crystal; method; impurity segregation energy from the bulk [eV]; electron injection barrier shift [eV]
B for Si in the film (site 8, with 7 Ti and 1 Si as neighbours) at a contact of amorphous Ti0.50Si0.50 on Si, sample 1; r2SCAN (VASP, unrelaxed, k points: 2); -1.21; 0.02